Simulation summary

We ran PBEsol on YAl3B2N6 (P3m1) and found that its theoretical band-gap energy is 2.21 eV.
We ran PBE+U on hexagonal Rb3Co2Nb3O12 (#189) and found that its largest atomic spin magnetic moment is 2.850 Bohr magnetons.
We ran PET-OMat-S (machine-learned potential) on hexagonal Ge3Hf3N8 (#174) and found that its C44 is 25.67 GPa, its Poisson's ratio from the Hill-averaged bulk and shear moduli is 0.385, its v_L (polycrystal) is 5.218 km s⁻¹, its S-wave velocity of the polycrystalline material is 2.255 km s⁻¹ and its Debye temperature Θ_D from the average sound velocity is 308.1 K.
We ran r2SCAN on a sheet of SnTiSSe3 and found that its mean nearest-neighbor separation is 2.557 Å, its distance between the outermost atomic planes is 3.117 Å, its a is 3.648 Å, its lattice constant b is 6.509 Å and its mean distance between the titanium site and the 6 closest atoms is 2.554 Å.
We ran rev-vdW-DF2 on IrCo7 (Fmmm) and found that its net magnetic moment μ is 1.39 μB/atom.
When orthorhombic Ca2TaO4 (#64) (at the lattice parameters of Ca2RuO4) is calculated with r2SCAN, the theoretical band-gap energy is 0.00 eV.
When rhombohedral aluminum carbide ((11-20)-plane biaxial strain: +1.5%) is calculated with PBEsol, the out-of-plane strain ε_⊥ for the (11-20) orientation is -0.748 %.
When alpha′-Ag3In is calculated with PBEsol, the bulk modulus B_0 is 104 GPa.